Calculated properties

1. Ba2PtIn (space group Cm): r²SCAN+rVV10 Ba-5d N(E_F) per eV per Ba atom 0.81, Pt-5d N(E_F) per eV per Pt atom 0.28, In-5s N(E_F) per eV per In atom 0.063, In-5p N(E_F) per eV per In atom 0.93